Calculations on the (0 1 0) surface of AlRhHf (Pnma) (slab thickness = 8.5 Å) with PET-OMAD-S (machine-learned potential) yield a γ_surf of 1.89 J/m2.

With WC, we obtain for the (11-20) surface of LaNiSb (P63/mmc) (10.9 Å film) (remark: doubtful: it includes the strain energy of another functional's geometry) a γ_surf of 1.34 J/m2.

With r2SCAN+rVV10, we obtain for the (0001) surface of Fe2Ru2V3 (R-3m) (slab thickness = 17.7 Å) (remark: doubtful) a γ_surf of 3.06 J/m2.

Calculations on the (1 0 0) surface of PbSbO2I (Cmcm) (slab thickness = 11.5 Å) with revTPSS (remark: doubtful: it includes the strain energy of another functional's geometry) yield a γ_surf of 0.46 J/m2.